With PBEsol on r2SCAN+rVV10 geometries, we obtain for a free-standing (100) film of 6 cation layers cut from polar orthorhombic (Pca21) HfO2 (polar axis c, 1×2 cell, bare, doped with 1 La for Hf and 1 interstitial H per 51 Å² cell, dopants in the outermost cation layer) (remark: the same calculation in r2SCAN+rVV10 missed its lab check; the doped film is only metastable; the doped film is only metastable with the dopants in the middle) a segregation energy E_seg relative to the centre of the film (negative if favourable) of -2.568 eV per La.
With one-shot HSE06 on r2SCAN+rVV10 orbitals and geometries, we obtain for a freestanding (100)-oriented Hf0.5Zr0.5O2 thin film 6 cation layers thick, cut from the ferroelectric orthorhombic Pca2_1 phase (polar axis c, Hf and Zr in alternate planes, 1×2 cell, bare, doped with 2 La for Hf and 1 O vacancy per 51 Å² cell, dopants in the outermost cation layer at the face with the lower vacuum level before doping) (remark: the same calculation in r2SCAN+rVV10 missed its lab check; the doped film is only metastable; the doped film is only metastable with the dopants in the middle) a segregation energy E_seg relative to the centre of the film (negative if favourable) of -1.234 eV per La.
With one-shot HSE06 on r2SCAN+rVV10 orbitals and geometries, we obtain for a T-phase (P42/nmc) ZrO2 (101) film with 6 layers of metal ions and vacuum on both sides (indexed on a 3.6 × 3.6 × 5.2 Å cell, bare, doped with 1 La for Zr and 1 interstitial H per 45 Å² cell, dopants in the second cation layer) (remark: the same calculation in r2SCAN+rVV10 missed its lab check) a segregation energy E_seg relative to the centre of the film (negative if favourable) of -0.402 eV per La.